Task: estimate the r²SCAN+rVV10 result for the surface formed by adsorbing 7.5 HF per nm² on fluorinated rutile GeO₂(110) with terminal and bridging F coverages of 5.6 and 5.6 nm⁻², respectively (surface unit cell of 1.07 nm²) (remark: a rebuilt layer, which a real surface needn't reach; sensitive to the slab's thickness).
Answer: q_O from Bader analysis before modification, averaged over surface O that will bond to 1 added H -1.30 e, average Bader charge on surface O atoms with 1 added H, after surface modification -1.27 e, mean O–Ge back-bond length before modification, for back bonds that stay intact, surface O bonded to 1 of the added H 1.894 Å and mean bond distance from surface O carrying 1 added H to its back-bonded Ge neighbors, intact bonds, after modification 1.899 Å

Task: estimate the r²SCAN+rVV10 result for the reaction TiCl3* → TiCl2* + Cl* (further dissociation; following TiCl4 → TiCl3* + Cl*; the grafted Ti is bonded to two O of the surface) on pristine wurtzite ZnO(101̄0) (surface cell area 1.34 nm²).
Answer: transition-state interatomic distance of the Ti–Cl bond broken in the reaction 2.66 Å and minimum possible magnitude of the imaginary frequency at the saddle point 72 cm⁻¹

Task: estimate the HISS result for the In_Si-Cᵢ complex in diamond cubic silicon (space group Fd3̄m) (μ_tot(q = 0) = 1 μB, μ_tot(q = -1) = 0 μB) (remark: such values missed their lab check).
Answer: E_em for electron capture at q = 0 (vertical, if radiative) 0.42 eV, vertical absorption energy for exciting an electron from the defect at charge -1 to the conduction band 0.67 eV, vertical photoluminescence energy for hole capture at charge -1 0.75 eV and vertical optical ionization energy, hole to the valence band, initial charge state 0 1.01 eV

Task: estimate the DD-PBE0 on HSE06 geometries result for the F_O-La_Hf complex in ordered Hf₀.₅Zr₀.₅O₂ (space group Pc) (polar orthorhombic phase, Hf and Zr in alternate (001) planes, charge +1, spin 1/2, on the O site with 1 Hf and 2 Zr at a mean 2.11 Å, about C1 symmetry, nucleus: Zr with 7 O at 2.01 to 2.35 Å, 2.11 Å from the atom with the most spin) (remark: a lower, rearranged state exists; the isotropic part lacks core polarization).
Answer: ⁹¹Zr dipolar hyperfine term T (A∥ = a_iso + 2T) 0.86 MHz

Task: estimate the r2SCAN result for Ru on Ti's site in rhombohedral BaTiO3 (space group R3m).
Answer: minimum Ru–O interatomic distance in charge state +4 1.87 Å, Ru displacement from the ideal lattice site, charge state +4 0.12 Å, minimum Ru–O interatomic distance in charge state +3 1.88 Å, Ru displacement from the ideal lattice site, charge state +3 0.12 Å, minimum Ru–O interatomic distance in charge state +2 1.88 Å and Ru displacement from the ideal lattice site, charge state +2 0.14 Å

Q: What does r²SCAN molecular dynamics give for the recoil ejection of In from the surface of amorphous InGaZnO₄ with 2 F substituted for each O at 7.7 per nm², from the bare surface (kick along the outward normal to the In atom, which has 2 In-O and 4 In-F bonds to the surface and lies 1.78 Å below the highest atom, 1.16 nm² cell at 0 K, one trajectory after a recoil of 8.822 eV, the departing fragment being the kicked atoms with any ligands that hung on them, less any that have broken away) (remark: may be off, as the trajectory didn't conserve energy well; a learned potential made the glass)?
A: The departing fragment's kinetic energy normal to the surface at 14.87 fs is 7.41 eV, the departing fragment's kinetic energy normal to the surface at 31.3 fs is 5.18 eV, the departing fragment's kinetic energy normal to the surface at 49.3 fs is 3.41 eV, the departing fragment's kinetic energy normal to the surface at 70.3 fs is 2.00 eV, the departing fragment's kinetic energy normal to the surface at 106.3 fs is 0.73 eV and the departing fragment's kinetic energy normal to the surface at 166.31 fs is 0.23 eV.

Task: estimate the r2SCAN result for an extra Si atom in amorphous TaC (relaxed from the largest voids, mean over sites) (remark: this method missed its lab check; a learned potential made the glass; the glass settled further at some sites; an estimate, as the glass settled further at some sites; single hops understate the barrier to diffusion).
Answer: solution energy at the easiest hop's saddle against bulk Si 1.83 eV

Task: estimate the G0W0@ωB97X-D3(BJ)//ωB97X-D3(BJ) result for gaseous SbCl2(OiPr) (name: dichloro(isopropoxo)antimony) (remark: not checked against measurements).
Answer: binding energy of occupied level 14, counted from the highest, with levels of like energy grouped 16.2 eV, binding energy of occupied level 15, counted from the highest, with levels of like energy grouped 18.4 eV, binding energy of occupied level 16, counted from the highest, with levels of like energy grouped 19.7 eV, binding energy of occupied level 17, counted from the highest, with levels of like energy grouped 22.6 eV, binding energy of occupied level 18, counted from the highest, with levels of like energy grouped 24.6 eV and binding energy of occupied level 19, counted from the highest, with levels of like energy grouped 24.7 eV

Task: estimate the rev-vdW-DF2 result for the reaction Cu(hfac)(cod)* → Cu(cyclo[CH2CH2CHCHCH2CHCHCH])(hfac)* + H* on Al-terminated θ-CuAl2(001) precovered with 21.9 Cu per nm² (1.83 nm² cell, cod: 1,5-cyclooctadiene, hfac: hexafluoroacetylacetonate) (remark: this method missed its lab check on clean surfaces' barriers; the surface itself rearranges; the layer rearranges into a lower form than its reference; an adsorbed state may be short-lived; it may split as it lands; the barrier may be far too high, as the path may not begin at the reactant's lowest pose; counts from the reactant's rearranged layer; the top may be too high, as its layer is in a higher form than the reactant's; the layer is metastable).
Answer: E_TS − E_IS, with the adsorbed reactant as initial state 1.05 eV

Q: What does HSE06 ΔSCF on r²SCAN+rVV10 geometries give for an O atom (in C4H10AlO3; bonded to O and C; accepting an H bond from O) of the adsorbed product of the step O-AlEt2* + O3 → O-AlEt(CH2CH2-OOOH)* (earlier: AlEt3 monomer binds at O-H and loses Et as C2H6) on hydroxylated α-Al₂O₃(0001) surface with 15.3 bridging OH groups per nm² (at a coverage of 0.73/nm²) (remark: not checked against measurements; the product may have lower forms; less sure, as electrons probably drifted into a level that the hole pulls down)?
A: The O 1s binding energy minus that of O bonded to O in gaseous O₃ is -3.66 eV.

Task: estimate the transition-state theory with Eckart tunneling on PW6B95-D3(BJ)//ωB97X-D3(BJ) result for the gas-phase reaction ReF₆ + H₂O₂ → Re(OOH)F₅ + HF (remark: the same calculation in ωB97M-V missed its lab check on rates; strong spin-orbit coupling is left out).
Answer: log₁₀[k_∞(100 °C)/(cm³ molec⁻¹ s⁻¹)] -22.4, log₁₀[k_∞(200 °C)/(cm³ molec⁻¹ s⁻¹)] -20.7, log₁₀[k_∞(300 °C)/(cm³ molec⁻¹ s⁻¹)] -19.5 and log₁₀[k_∞(400 °C)/(cm³ molec⁻¹ s⁻¹)] -18.7

Task: estimate the LAK on r²SCAN geometries result for an O atom (of a hydroxyl; neighbours Zn at 1.92 Å (which has 4 O), Zn at 2.02 Å (4 O), In at 2.34 Å (6 O); H at 1.031 Å; 1.03 Å from the defect) at interstitial H (charge +1; as a hydroxyl; nearest metals Zn at 2.3 Å, Zn at 2.4 Å, Zn at 2.5 Å, In at 2.6 Å and Zn at 2.7 Å) in amorphous In-Zn oxide (In:Zn = 1:2) (remark: such values missed their lab check; a learned potential made the glass; includes a lasting rearrangement of the glass).
Answer: ¹⁷O C_Q -2.67 MHz and quadrupole asymmetry parameter η 0.48